Formula  Space group  Functional  Remark  Result
In3Ga2AsP4  Imm2  GGA-PBEsol  -  directionally averaged hole effective mass (harmonic mean) 0.123 m_0; polycrystalline shear modulus in the Voigt-Reuss-Hill approximation 36.48 GPa; isotropic Young's modulus in the Voigt–Reuss–Hill (VRH) scheme 93.29 GPa; Poisson's ratio νH in the Hill approximation 0.279; estimated Vickers hardness (empirical correlation) 5.509 GPa
KLu2NbO6  R3, rhombohedral  HSE06  doubtful  directionally averaged hole effective mass (harmonic mean) 2.743 m_0
AgAlSiSe4  I-4, tetragonal  LDA  -  directionally averaged hole effective mass (harmonic mean) 0.995 m_0
CsAlSe2  C2/c, monoclinic  optB88-vdW  -  directionally averaged hole effective mass (harmonic mean) 1.504 m_0
MgZn3Se2STe  Pm, monoclinic  LDA  -  directionally averaged hole effective mass (harmonic mean) 0.245 m_0
ZnCd4SeTe4  Imm2  AK13  -  directionally averaged hole effective mass (harmonic mean) 0.361 m_0
Mg4BeCdTe6  Cm  r²SCAN  -  directionally averaged hole effective mass (harmonic mean) 0.497 m_0; largest normal-mode wavenumber at the simulation cell's Brillouin-zone center 400.7 cm⁻¹; E_mix (ref. Be5CdTe6 and Mg5CdTe6, both P31m) 15.75 meV per atom
CuAg3Br4  P-43m  r2SCAN+D3(BJ)  -  directionally averaged hole effective mass (harmonic mean) 0.924 m_0
barium pyroarsenate  Imma, orthorhombic  r2SCAN+D3(BJ)  -  directionally averaged hole effective mass (harmonic mean) 1.458 m_0
Hg3PbSe4  P-43m, cubic  GAM  -  directionally averaged hole effective mass (harmonic mean) 1.522 m_0; polycrystalline shear modulus in the Voigt-Reuss-Hill approximation 6.15 GPa; isotropic Young's modulus in the Voigt–Reuss–Hill (VRH) scheme 17.31 GPa; largest normal-mode wavenumber at the simulation cell's Brillouin-zone center 133.7 cm⁻¹; E_mix (ref. HgSe and PbSe, both F-43m) 21.71 meV per atom; Poisson's ratio νH in the Hill approximation 0.406
Sc2In2YN5  R-3m, rhombohedral  revTPSS  -  directionally averaged hole effective mass (harmonic mean) 0.413 m_0
Al3BSbAs3  Amm2, orthorhombic  GGA-PBEsol  -  directionally averaged hole effective mass (harmonic mean) 0.224 m_0; polycrystalline shear modulus in the Voigt-Reuss-Hill approximation 44.93 GPa; isotropic Young's modulus in the Voigt–Reuss–Hill (VRH) scheme 112.6 GPa; largest normal-mode wavenumber at the simulation cell's Brillouin-zone center 541.6 cm⁻¹; E_mix (ref. Al3BSb4 and Al3BAs4, both Amm2) -46.64 meV per atom; Poisson's ratio νH in the Hill approximation 0.253